compound, method, remark, log10 of an upper bound on the high-pressure rate constant in s⁻¹ (200 °C), log10 of an upper bound on the high-pressure rate constant in s⁻¹ (300 °C), log10 of an upper bound on the high-pressure rate constant in s⁻¹ (400 °C)
gas-phase reaction MgCl(NH2) → MgCl + NH2, a collision-limit estimate on ωB97M-V//PBE0-D3(BJ), not checked against measurements, -21.8, -15.0, -10.3